Calculated properties

formula, symmetry, theory, result
CrCl₂, "Pnnm, orthorhombic", r2SCAN+U, elastic constant (C44) 11.6 GPa; elastic constant (C55) 8.1 GPa; elastic constant (C66) 17.1 GPa
CsKSnI4, I4mm, r2SCAN+rVV10, quadrupole coupling size (K) 1.17 MHz; highest NQR line (K) 0.584 MHz; field gradient Vzz (Sn) 0.57 ×10²¹ V/m²; field gradient's asymmetry (Sn) 0.00
LaPd₅Sn, "P4/mmm, tetragonal", r²SCAN, interband ε2 (3 eV) 9.8; interband ε2 (5 eV) 7.7
AgScSnTe₃, "Cmcm, orthorhombic", r2SCAN+rVV10, distance to the next valence band 0.14 eV